First-principles data

1. isolated slab with 8 metal-atom layers built from bulk P21/c Hf$_{0.5}$Zr$_{0.5}$O$_2$ in the (110) orientation, alternately stacked Hf and Zr planes, NH replacing O at a coverage of 3 per 38 Å² cell on each face: PBEsol on r²SCAN+rVV10 geometries (remark: not checked against measurements; sensitive to the arrangement of H) absolute electrostatic potential energy difference between the vacuum regions on either side of the slab 0.01 eV
2. Sn5 cluster on W(110), most stable flat-lying geometry: r²SCAN+rVV10 min. d(Sn–Sn), intracluster 3.00 Å, d$_{min}$(W_surf) 2.75 Å, net Bader charge of the cluster -0.01 e, m$_s$ of the cluster (Hirshfeld, net) 0.0 μ_B, adhesion energy of the cluster to the support, without cluster relaxation energy (positive = attractive) 14.61 eV
3. second transition state in the aqueous oxidation of the Si-Si bond of SiF-Si under the dimer of a nine-atom cage cut from Si(100) and capped with H (a cluster model of silicon) by peracetic acid, 3 further explicit waters, etchant at 1 mol/L, multistep oxidation; at this point: Si-O forms, Si-Si breaks, O-O breaks and H transfer: ωB97M-V/SMD//B3LYP-D4 Wiberg index of the scissile Si–Si bond to the leaving group 0.80, q$_{IAO}$(central Si) 0.78 e, q$_{IAO}$(leaving Si) 0.15 e
4. Cl_i in amorphous InGaZnO$_4$ with a low mass density of 5.24 g/cm³, at a site where it relaxes in charge state -1 to a chloride ion with one Cl–Zn bond of 2.47 Å and two Cl–In bonds of 2.64 and 2.71 Å, Fermi level at the CBM, relative to ½Cl$_2$: HISS (remark: a learned potential made the glass; not checked against measurements; one site in one model) formation energy in charge state -1 -1.89 eV
5. an adlayer of atomic P on Ni-terminated δ-Ni2Si(100) (axes b < a < c), 1.05 nm² cell: optB88-vdW//rev-vdW-DF2 (remark: not checked against measurements) integral formation energy per adsorbate at 15.3 nm⁻², PH$_3$(g)/H$_2$(g) references -0.50 eV
6. InMe3 adsorbed on Si0.5Ge0.5(100), with OH on each dimer's Si and H on its Ge, on alternate sides of the row, coverage 0.82 per nm², reacted: split into InC2H6 (on Ge and O) and CH3 (on Si), 1 In-C bond opened: RPBE-D3//r²SCAN+rVV10 (remark: not checked against measurements; one random arrangement of the alloy; other products may be lower) adsorption energy with surface reaction, referenced to the gas-phase molecule (exothermic negative) -1.15 eV
7. gas-phase dissociative electron attachment e⁻ + PH(iPr) → P(iPr)⁻ + H: PBE0-D3(BJ)//ωB97X-D3(BJ) (remark: not checked against measurements) 0 K thermochemical threshold energy 2.43 eV
8. aqueous conversion of [Hf(H2PO2)(OH)3(H2O)2] (distorted octahedral, singlet, ligand bound by 1 O) to [Hf(H2PO2)(OH)3(H2O)] (trigonal bipyramidal, singlet, ligand bound by 1 O), balanced by liquid water; ligand, in any protonation state: hypophosphite: LC-ωPBE-D3(BJ)/SMD//B3LYP-D4 with no outer waters (remark: not checked against measurements) standard-state Gibbs free energy change (25 °C) 18.0 kJ/mol
9. the gas-phase dissociative electron attachment e⁻ + Pd(hfac)2 → Pd(hfac) + hfac⁻, hfac: hexafluoroacetylacetonato: B2GP-PLYP-D3(BJ)//ωB97X-D3(BJ) (remark: not checked against measurements) 0 K thermochemical threshold energy -0.50 eV
10. an isolated pair of neutral C and Ta atoms, lowest electronic state found, relative to the separate atoms: scalar-relativistic LDA (remark: not checked against measurements; lacks spin-orbit coupling, which matters here) interatomic potential at 0.8 Å 117.7 eV, interatomic potential at 0.9 Å 66.86 eV, interatomic potential at 1 Å 36.93 eV, interatomic potential at 1.1 Å 18.67 eV, interatomic potential at 1.2 Å 7.547 eV, interatomic potential at 1.3 Å 0.740 eV
11. dimerized Si(100)-(2×1) with one NH$_2$ at the same end of every dimer in the row and one H at the opposite end, etch step (*Si)2(*SiH)Si(NH2) + H2O(g) + H2O(g) → (*Si)2(*SiH)Si(OH) + H2O(g) + NH3(g) (H2O replacing NH2, with a second H2O as the proton's relay), 1.18 nm² surface cell: r²SCAN+rVV10 (remark: this method missed its lab check on barriers) activation energy from the adsorbed state 0.90 eV, E(TS) − E(separated reactants) -0.26 eV, transition-state energy relative to the adsorbed products 0.86 eV
12. clean copper (111) surface, reaction HfCp(NMe2)3 → C11H22HfN3* + H* (by C-H scission; HfCp(NMe2)3 = (cyclopentadienyl)tris(dimethylamido)hafnium) at a full inhibitor layer of acetic acid (bound by AcOH → C2H3O2* + ½ H2; 6.7 per nm²), 1.48 nm² supercell: rev-vdW-DF2//r²SCAN+rVV10 (remark: not checked against measurements; a product has no bond to the surface, and might desorb; the inhibitors move aside, over an unknown barrier) reaction energy to the adsorbed products, relative to the separated reactants 0.99 eV
13. BaTiO$_3$(001) thin-film capacitor (polar tetragonal P4mm phase) with Ru-terminated RuAl(001) electrodes at zero bias (short circuit), film: 17 cation layers, termination: BaO, electrodes: RuAl (CsCl prototype) strained to the film, model: abrupt single-domain: r²SCAN+rVV10 (remark: not checked against measurements; the electrode is strained by up to 5.9%; carriers spilled into the film in r2SCAN+rVV10, so barriers and fields reflect a pinned band edge, not the interface) out-of-plane polarisation at the film centre normalised to the bulk value 91 %
14. RhH(PF$_3$) adsorbed on the Rh (111) facet: rev-vdW-DF2 (remark: a ligand is bound by another atom than usual) net QTAIM charge on the adsorbate 0.05 e, adsorbate-induced work function change, one adsorbate per 1.01 nm² -0.30 eV, highest unscaled harmonic adsorbate frequency ω$_{max}$ 1496 cm⁻¹
15. bixbyite dysprosium(III) oxide, Mo$_\text{Dy}$ defect, Wyckoff 8a site, 6-fold coordinated by O, mean neighbour distance 2.28 Å: r²SCAN with HSE06 band edges ZPL position for hole capture by a center of charge +1 2.78 eV, Franck–Condon relaxation energy on hole trapping by the +1 charge state 0.89 eV, mean phonon energy ħω for hole capture at q = +1 70 meV, HR factor S, lower limit (h⁺ capture, charge state +1) 12.8, classical barrier for nonradiative hole capture in charge state +1 1.00 eV, photoluminescence linewidth at 300 K for recombination of a valence-band hole with the defect in charge state +1 0.63 eV
16. bare α-quartz SiO2(0001), closed by siloxane bridges, band of the symmetric C-H stretch of CH2 bonded to C and N (the lower in wavenumber of 2 such; one mode per cell) at the reacting site after the step Hf(NEtMe)4 → Hf(NEtMe)3* + NEtMe*, 1.4 nm² cell: r²SCAN+rVV10 (remark: not checked against measurements; the product may have lower forms) infrared intensity per cell for polarization perpendicular to the surface 6.0 km/mol